P63/mmc La(0001) on P3121 GaPO4(0001) was studied in r2SCAN+rVV10 (remark: this method failed a lab check: work of separation), where its work of separation equals 4.02 J/m2.

Within r2SCAN+rVV10 with HSE06 band edges, iron(110) [Im-3m] on calcium zirconate (001) [Pnma], fit 2 (remark: this method failed a lab check: a barrier's change between two metals on one substrate) is found to have an n-type barrier height of 1.14 eV and a p-type barrier height of 4.49 eV.

Within r2SCAN+rVV10, P4/nmm PbClF(001) on Fd-3m Ge(100), fit 3 is found to have a work of separation of 0.412 J/m2, a shortest interatomic distance across the interface of 2.54 angstrom and an interface dipole (ID) of 0.264 eV.

zinc oxide (10-10) [P6_3mc] with a hafnium oxide (10-1) [P2_1/c] overlayer was studied in r2SCAN+rVV10 with HSE06 band edges, where its valence band step from ZnO to HfO2 equals -0.210 eV and its conduction band step from ZnO to HfO2 equals 2.93 eV. Experimentally, the interface of HfO2 with ZnO has a conduction band offset of 2.29 eV (HfO2's edge is the higher).